Simulation summary

compound	space group	method	complexity factor of the electrons in HSE06	electron mass in HSE06, in the lightest direction [mₑ]	electron mass in HSE06, in the heaviest direction [mₑ]	least vertical distance from the electrons' band to the next, near its edge, in HSE06 [eV]	assured complexity factor of the electrons in HSE06	assured density-of-states mass of the electrons in HSE06 [mₑ]
Tl3SiTe3	P-1, triclinic	HSE06 hybrid DFT	2.5	0.51	0.98	0.05	0.9	0.47